Computed values

We ran DFT (PBE) on orthorhombic KLaTi2O6 in Amm2 (+1.12% shear, axes [100] and [001]) and found that its average nearest-neighbor distance ⟨dNN⟩ is 2.060 Å, its d_min(K–first shell) is 2.753 Å and its distance from K to its farthest first-shell neighbor is 2.974 Å. When orthorhombic SrMgH4 in Cmc2_1 is calculated with DFT (PBE), the average volume per atom is 12.6 Å³ per atom. We ran DFT (r2SCAN) on trigonal Au3CdPb in P3m1 and found that its electronic DOS in a window of about ±0.2 eV centered on the Fermi energy is 0.278 states/eV per atom. When tetragonal CeTi2Si2Sb in P4mm is calculated with DFT (PBE), the calculated band-gap energy is 0.00 eV.